First-principles data

LaAu2In2 (I4/mmm) was studied in HSE06 hybrid DFT (remark: doubtful: it includes the strain energy of another functional's geometry), where its enthalpy of formation equals -0.67 eV atom⁻¹.